DFT results

We ran MACE-MPA-0 (machine-learned potential) on Zn8S7Se in P3m1 and found that its mean atomic volume is 20.6 Å^3/atom.